DFT results

Formula; Case; Method; Result
prereaction complex for gas-phase formation of Hf(OH)4 and HF from Hf(OH)3F and H2O by protonolysis; spin multiplicity 1; ωB97X-D3(BJ); "entropy at 298 K and 1 bar relative to the separated reactants -157.4 J/(mol K); total Hirshfeld charge on the first reactant's atoms -0.19 e"
the second intermediate in the aqueous cleavage of the Si-N bond of Si(NH2)F2-NHSiH3 (a cluster model of silicon nitride) by HO2⁻ (keeping its O-O bond); "3 further explicit waters, etchant at 1 mol/L, associative path; at this point: adduct"; ωB97M-V/SMD//B3LYP-D4; "Si-N Wiberg bond order (bond to the leaving group) 0.74; intrinsic atomic orbital charge on the central Si 1.89 e; intrinsic atomic orbital charge on the leaving N -1.19 e; Si-O Wiberg bond order (new bond) 0.73"